Simulation summary

| crystal | symmetry | method | V/N [Å^3/atom] |
|---|---|---|---|
| V2(BO3)(CO3) | P2/c | r²SCAN | 9.3 |
| BaAgF6 | P-1 | r²SCAN | 14.4 |
| Cu3Zn2V2O10 | P-3m1 | r²SCAN | 17.4 |
| CsV2HS2 | P4/mmm | r²SCAN+rVV10 | 18.9 |